Calculated properties

1. alpha-alumina in R-3c, iron at the aluminum position, charge +1, spin 1, about C1 symmetry, nucleus: Al with 6 O at 1.84 to 1.99 Å, 2.81 Å from the atom with the most spin: HSE06 hybrid DFT quadrupole coupling constant CQ(²⁷Al) -2.10 MHz, quadrupole asymmetry parameter 0.80, Voronoi spin population of the atom 0.003 electrons, site-projected net spin of s character (PAW sphere) 0.001 electrons, p-projected spin magnetization within the atom's PAW sphere 0.001 electrons